Simulation summary

Q: What does PET-OMat-S (machine-learned potential) give for neutral Te_S (site 2 of 3) in monoclinic ordered Cd₀.₅Hg₀.₅S₀.₇₅Te₀.₂₅ in Pm, monoclinic (32-atom supercell, referenced to the pure elements)?
A: The formation energy is 0.25 eV.

Q: What does PBEsol+DMFT give for the (110) surface of MoIr in P4/mmm (3.9 Å film)?
A: The largest paramagnetic-state d-shell local moment at long times is 0.130 μ_B, the largest instantaneous d-shell magnetic moment is 1.786 μ_B and the quasiparticle mass enhancement factor m*/mb is 1.075.

Q: What does DFT-LDA give for MgY3Zn4 in R-3m?
A: The density of states within about 0.4 eV of the Fermi energy is 0.645 states/eV per atom.

Task: estimate the HSE06 hybrid DFT result for a neutral Si-on-Hf antisite in HfCoSi in Pnma (24-atom cell).
Answer: density of states within about 0.4 eV of the Fermi energy 0.462 states/eV per atom

Q: What does r2SCAN+SOC give for O_N (next to 6 Ta) in trigonal C1 N3 Nb2 Ta2 in P-3m1, trigonal (dopant: O, 8.33%)?
A: The density of states within about 0.4 eV of the Fermi energy is 0.326 states/eV per atom.

Task: estimate the r2SCAN meta-GGA result for As_Si (site 3 of 5) in monoclinic ordered TiNbSi₁.₂₅Ge₀.₇₅ in Pm, monoclinic (1 of 10 replaced) (remark: doubtful: the cells may differ in a second way, such as a distortion that only some of them made, so their differences needn't come from the stated change).
Answer: average of the 12 shortest interatomic distances from the doping site 2.888 Å

Q: What does rVV10 give for As_Se (site 8 of 9) in trigonal Pt4 S1 Se9 V1 in P3m1, trigonal (1 of 27 replaced) (remark: doubtful: the cells may differ in a second way, such as a distortion that only some of them made, so their differences needn't come from the stated change)?
A: The density of states within about 0.4 eV of the Fermi energy is 0.388 states/eV per atom, the spin polarization around the Fermi energy is 41.37 %, the total spin magnetic moment of the cell is 4.052 μ_B and the maximum local spin moment is 1.503 μ_B.

Q: What does r2SCAN meta-GGA give for neutral V_Ga in cubic Ga1 Ir7 in Fm-3m, cubic (32-atom simulation cell) (remark: doubtful)?
A: The density of states within about 0.4 eV of the Fermi energy is 0.782 states/eV per atom.